A thin (111)-oriented layer of cobalt (~8 Å thick) was studied in DFT (r2SCAN), where its magnetic moment per atom equals 1.8 Bohr magnetons per atom. a MnCu₅(001) slab (P2/m, monoclinic) (19.0 Å thick film) was studied in LDA (VWN), where its magnetic moment per atom equals 0.6 Bohr magnetons per atom.